[PBEsol] TlHF2, (100) film, about 9 Å thick (on the ordered crystal's own axes): theoretical band gap = 3.5 eV
[HSE06] MoTlOCl4 (space group C2), sheet, 1 layer: electron affinity = 5.2 eV
[r²SCAN+rVV10] Mn2Ga3 (space group P4/m), Zn_Ga center (next to 8 Ga and 4 Mn), 1 in 18: density of states within about 0.4 eV of the Fermi level = 0.427 states/eV per atom, spin polarisation near the Fermi level = -18.27 %, net spin moment of the cell = 36.83 μB, largest spin moment on one atom = 3.309 μB
[HSE06] PdCu3, (100) film, about 7 Å thick: density of states within about 0.2 eV of the Fermi level = 0.229 states/eV per atom
[PBEsol] Y4PtZn2Al (space group R-3m), (11-20) slab, 9.9 Å film: surface energy = 1.2 J/m²
[r2SCAN] RbMgBi (space group P4/nmm), Se substituting for Bi, 1 in 8: lattice constant a = 4.967 Å, lattice constant c = 8.777 Å, mean distance from the doped site to its 4 nearest neighbours = 2.818 Å, change in volume per atom = 0.238 %
[BEEF-vdW] Pd4BiAs3 (space group Imm2), (010) slab, 12.0 Å film: work function = 5.2 eV
[r2SCAN] InFe3Ir4O14 (space group R-3m) (remark: not the ground state; doubtful): density of states within about 0.4 eV of the Fermi level = 0.437 states/eV per atom, spin polarisation near the Fermi level = 35.19 %, shear modulus (Hill average) = 85.81 GPa, Young's modulus (Hill average) = 227.2 GPa, largest spin moment on one atom = 3.984 μB, Poisson's ratio (Hill average) = 0.324
[r2SCAN] Hf3Si2 (space group P4/mbm), Cd substituting for Hf (4-fold site), 8.33% Cd: density of states within about 0.4 eV of the Fermi level = 0.479 states/eV per atom
[MS1] Sr2BiF2, (101) film, about 8 Å thick (on the ordered crystal's own axes), with H for the outermost F (remark: doubtful): work function = 2.1 eV
[r2SCAN] Hf6PtSe2 (space group P31m): density of states within about 0.4 eV of the Fermi level = 0.516 states/eV per atom
[HSE06] Zn5S4Te (space group I-4), (100) slab, 4.3 Å film: theoretical band gap = 2.7 eV
[HSE06] FrAsH (space group C2/m), neutral Va_Fr center, 36-atom cell: theoretical widest gap near the Fermi level = 1.001 eV, theoretical gap between filled and empty levels = 0.000 eV
[LDA] KHI2 (space group I4/mcm): energy of formation = -1.2 eV per atom
[r2SCAN] Ti2CuAl4 (space group R3m): energy of formation = -0.1 eV per atom
[r²SCAN0] MgTiF6 (space group Fm-3m), Ca substituting for Mg, 1 in 8: theoretical widest gap near the Fermi level = 8.039 eV, theoretical gap between filled and empty levels = 8.039 eV
[HSE06] Co2PtNi3 (space group Amm2), (010) slab, 6.4 Å film (remark: doubtful: the run may have ended in a false, metastable or unconverged electronic or spin state): work function = 4.4 eV
[MACE-MPA-0 (machine-learned potential)] KNaPtTe2 (space group Cmc21), Cl_Te center (7-fold site), 1 in 12: substitution energy = -0.4 eV
[BEEF-vdW] Au4Cu2Zn3 (space group C2/m), (001) slab, 17.7 Å film: work function = 4.7 eV
[PBEsol] MnCu2Ga (space group Fm-3m), (110) slab, 6.2 Å film: net moment = 1.0 μB per atom
[GW (G₀W₀@r²SCAN)] KLi2Sb (space group Pmmn): theoretical band gap = 1.9 eV
[SevenNet-0 (machine-learned potential)] MgRh2In (space group Cmcm): bulk modulus = 142 GPa
[SOGGA] CaYPd4In2 (space group P-6m2), Sc_Ca center, 1 in 4 (remark: doubtful: it includes the strain energy of another functional's geometry): substitution energy = -0.3 eV
[r2SCAN] Cd4SSe3 (space group C2/m), (010) surface, 5.9 Å film: surface energy = 0.8 J/m²